Computed values

Q: What does PW91 give for the Fe3Mn (010) surface (Cmmm) (slab thickness = 5.9 Å) (remark: doubtful)?
A: The total magnetic moment per atom is 2.03 Bohr magnetons per atom.

Task: estimate the MS2 result for a (001)-cut slab of elemental iron (Fe) (roughly 13 angstroms thick).
Answer: total magnetic moment per atom 2.39 Bohr magnetons per atom

Q: What does PBE give for the O3-potassium chromium disulfide (11-20) surface (slab thickness = 3.6 Å)?
A: The total magnetic moment per atom is 0.75 Bohr magnetons per atom.

Q: What does PBEsol give for a (001)-oriented surface of frohbergite (iron ditelluride) (slab thickness = 3.8 Å)?
A: The total magnetic moment per atom is 0.48 Bohr magnetons per atom.

Q: What does LDA give for a sheet of MnSSe (P2/m) (2 layers)?
A: The total magnetic moment per atom is 0.87 Bohr magnetons per atom.

Task: estimate the PBE result for the (100) surface of TiVO4 (Pmn21) (7.3 Å film).
Answer: total magnetic moment per atom 0.10 Bohr magnetons per atom

Task: estimate the PBEsol result for B2 FeCo.
Answer: total magnetic moment per atom 2.27 Bohr magnetons per atom
Experimentally, FeCo (Pm-3m) has a saturation moment per atom of 2.5 μB (0 K).

Task: estimate the r2SCAN+rVV10 result for the α-gadolinium dicarbide (110) surface (slab thickness = 10.4 Å) (remark: not the ground state).
Answer: total magnetic moment per atom 2.34 Bohr magnetons per atom

Q: What does LDA give for VAsBr (P3m1)?
A: The total magnetic moment per atom is 0.00 Bohr magnetons per atom.

Q: What does PW91 give for Mn2CdS4 (Fd-3m) (remark: not the ground state)?
A: The total magnetic moment per atom is 1.14 Bohr magnetons per atom.

Task: estimate the PBEsol result for the CoMnAs (100) surface (P4/nmm) (slab thickness = 3.6 Å).
Answer: total magnetic moment per atom 1.48 Bohr magnetons per atom

Q: What does LDA give for Fe2AsCl (P4mm)?
A: The total magnetic moment per atom is 1.12 Bohr magnetons per atom.

Task: estimate the HSE06 result for Ti3InO6 (R3).
Answer: total magnetic moment per atom 0.30 Bohr magnetons per atom

Q: What does PBEsol give for the Fe2SrO3 (100) surface (Cmmm) (slab thickness = 3.8 Å)?
A: The total magnetic moment per atom is 1.33 Bohr magnetons per atom.

Task: estimate the PBEsol result for a (110)-cut slab of iron monoaluminide (FeAl) (thickness ≈ 8 Å, Sn substituted for the outermost Al).
Answer: total magnetic moment per atom 1.06 Bohr magnetons per atom

Q: What does PBEsol give for a (100)-cut slab of MnLaAs (about 8 Å thick, orientation given in the ordered crystal's axes, with praseodymium in place of the outermost lanthanum)?
A: The total magnetic moment per atom is 0.91 Bohr magnetons per atom.

Task: estimate the PBE result for Ti3GaO6 (R3).
Answer: total magnetic moment per atom 0.10 Bohr magnetons per atom

Q: What does PBE give for Heusler SnMnNi2 (Fm-3m)?
A: The total magnetic moment per atom is 1.03 Bohr magnetons per atom.
Measurements on it find a saturation moment per atom of 0.995 μB (L2_1 Heusler).

Q: What does PBEsol give for the AlZnMn2 (110) surface (P4/mmm) (slab thickness = 7.7 Å)?
A: The total magnetic moment per atom is 1.31 Bohr magnetons per atom.

Task: estimate the PBEsol result for the (11-20) surface of LiCrPBr (P3m1) (7.0 Å film).
Answer: total magnetic moment per atom 0.75 Bohr magnetons per atom

Task: estimate the LDA result for the B2 RhMn (110) surface (slab thickness = 12.5 Å).
Answer: total magnetic moment per atom 1.91 Bohr magnetons per atom

Q: What does r2SCAN give for the NiCo2 (0001) surface (P-3m1) (slab thickness = 6.0 Å)?
A: The total magnetic moment per atom is 1.51 Bohr magnetons per atom.

Task: estimate the r2SCAN result for the C38-type manganese aluminum germanide (100) surface (slab thickness = 5.8 Å).
Answer: total magnetic moment per atom 1.05 Bohr magnetons per atom

Q: What does r2SCAN give for the (001) surface of ErP (Fm-3m) (5.6 Å film) (remark: not the ground state)?
A: The total magnetic moment per atom is 1.49 Bohr magnetons per atom.

Q: What does PBE give for CuCoFe2 (Pmmm)?
A: The total magnetic moment per atom is 1.68 Bohr magnetons per atom.

Task: estimate the r2SCAN result for Mn4SbAs3 (P-6m2).
Answer: total magnetic moment per atom 1.72 Bohr magnetons per atom

Task: estimate the PBE result for the L12 FeNi3 (111) surface (slab thickness = 8.1 Å).
Answer: total magnetic moment per atom 1.18 Bohr magnetons per atom

Q: What does PBE give for the CuMgO3 (0001) surface (R-3) (slab thickness = 13.7 Å)?
A: The total magnetic moment per atom is 0.20 Bohr magnetons per atom.

Q: What does rev-vdW-DF2 give for a two-dimensional (2D) nanosheet of CrTiCl6 (R3) (1L nanosheet)?
A: The total magnetic moment per atom is 0.50 Bohr magnetons per atom.

Task: estimate the PBE+D3(BJ) result for a two-dimensional (2D) nanosheet of Pt3VSe8 (P-3m1) (2L).
Answer: total magnetic moment per atom 0.13 Bohr magnetons per atom

Q: What does PBEsol give for the CuCo (11-20) surface (P-6m2) (slab thickness = 4.9 Å)?
A: The total magnetic moment per atom is 0.86 Bohr magnetons per atom.

Q: What does PBEsol give for the Pd2NiCo3Fe3 (10-10) surface (P31m) (slab thickness = 15.4 Å) (remark: doubtful)?
A: The total magnetic moment per atom is 1.62 Bohr magnetons per atom.